When (C3N3Cl3)(Cl2)3 (R3) is calculated with PBE+D3, the formation energy per atom is -0.07 eV/atom.
We ran r2SCAN meta-GGA on CaB2C6 (Fmm2) and found that its formation energy per atom is -0.21 eV/atom.